DFT results

optB88-vdW//rev-vdW-DF2 gives the reaction HCOOH* → COOH* + H* on Mo(110) precovered with 1.7 PhEt per nm² (1.75 nm² cell, PhEt: ethylbenzene) (remark: the same calculation in rev-vdW-DF2 missed its lab check on clean surfaces' barriers; the barrier may be too high, as the path starts above the reactants' lowest state; the search may have missed a lower arrangement of the layer; any barrier to entering the layer is left out) an energy of the transition state relative to the gas-phase reactant of -1.23 eV.
rev-vdW-DF2 gives the reaction Ru(C6H6)(chd)* → Ru(cyclo[CCHCHCHCHCH])(chd)* + H* on Ru(0001) precovered with 2.5 CN per nm² (1.59 nm² cell, chd: 1,3-cyclohexadiene) (remark: this method missed its lab check on clean surfaces' barriers; any barrier to entering the layer is left out) an energy of the transition state relative to the gas-phase reactant of -1.33 eV.